Calculated properties

formula; space group; system; method; energy relative to the R3m (form 1) structure [meV/atom]
15R-ZnS; R3m, No. 160; started as R3m (form 2); PET-OMAD-S (machine-learned potential); 0.46